compound	space group	functional	bulk elastic modulus [GPa]
RuCoNi2Si8	R3m	SevenNet-0 (machine-learned potential)	159
InBTeF4	F-43m	DFT-PBEsol	35